According to GW (G₀W₀@PBE), GeSiN2O (P2_1, no. 4) has a computed band gap of 5.72 eV.